At the DFT (LDA) level, MgZn4O5 (R3m) (+1.5% biaxial strain in the (0001) plane) shows an electron effective mass m* of 0.15 mₑ.